Crystal, Symmetry, Case, Functional, Formation energy [eV]
Rb₂AgCuBr₄Cl₂, "I4/mmm, tetragonal", "neutral Cu-on-Ag antisite, supercell size: 40 atoms, reference: pure elements", DFT (r2SCAN), -0.25